First-principles data

With PBEsol, we obtain for a neutral vacant gallium site in hexagonal Zr₄GaN₃ (space group P6₃/mmc) (48-atom supercell, referenced to the pure elements) a formation energy of 3.12 eV.
With r2SCAN, we obtain for neutral hydrogen in an interstitial position in rhombohedral Ba₂YbBiO₆ (space group R-3) (30-atom supercell, referenced to the pure elements) (remark: doubtful) a formation energy of -0.59 eV.
Calculations on a neutral vacant zirconium site (site 3 of 3) in trigonal Zr₃S₄Te₂ (space group P3m1) (36-atom supercell, referenced to the pure elements) with LDA (remark: doubtful: it includes the strain energy of another functional's geometry) yield a formation energy of 5.24 eV.
With r2SCAN+rVV10, we obtain for a neutral vacant lead site (next to 6 S) in rhombohedral Pb₄S₃Se (space group R-3m) (32-atom supercell, referenced to the pure elements) a formation energy of 2.66 eV.
With LDA, we obtain for a neutral C vacancy (site 2 of 4) in NbTi5C6 (space group P2/m) (24-atom cell, from the pure elements) (remark: doubtful: it includes the strain energy of another functional's geometry) a formation energy of 1.12 eV.
Calculations on a neutral vacant titanium site in tetragonal Ti₂Ir₂Sn (space group P4/mbm) (30-atom supercell, referenced to the pure elements) with PET-MAD-S 1.6 (machine-learned potential) yield a formation energy of 3.89 eV.
With HSE06, we obtain for a neutral vacant niobium site (site 6 of 6) in orthorhombic Nb₈As₃P₅ (space group Amm2) (32-atom supercell, referenced to the pure elements) (remark: doubtful: it includes the strain energy of another functional's geometry) a formation energy of 4.70 eV.
Calculations on a neutral Ir vacancy (next to 3 Bi and 6 Y) in YIrBi (space group P31m) (27-atom cell, from the pure elements) with PET-MAD-S 1.6 (machine-learned potential) yield a formation energy of 0.74 eV.